DFT results

RbRuH2Cl8 (P-1) by r2SCAN+rVV10 → Rb-site Vzz -0.60 ×10²¹ V/m², asymmetry parameter η of the Rb EFG tensor 0.86, absolute value of eQV_zz/h at the rubidium nucleus 1.94 MHz, highest nuclear quadrupole resonance frequency of rubidium 1.08 MHz, Ru-site Vzz -3.60 ×10²¹ V/m², asymmetry parameter η of the Ru EFG tensor 0.48